BeCdGe2As4 (I-4), holes
functional: HSE06+SOC
thermoelectric power at 300 K and a carrier density of 1e+18 cm⁻³: 365 μV/K
thermoelectric power at 300 K and a carrier density of 1e+19 cm⁻³: 206 μV/K
thermoelectric power at 300 K and a carrier density of 1e+20 cm⁻³: 101 μV/K
thermoelectric power at 300 K and a carrier density of 1e+21 cm⁻³: 40 μV/K

BiSbTe3 (P2_1/m), electron transport
functional: HSE06+SOC
thermoelectric power at 900 K and a carrier density of 1e+18 cm⁻³: -42 μV/K
thermoelectric power at 900 K and a carrier density of 1e+19 cm⁻³: -82 μV/K
thermoelectric power at 900 K and a carrier density of 1e+20 cm⁻³: -178 μV/K
thermoelectric power at 900 K and a carrier density of 1e+21 cm⁻³: -52 μV/K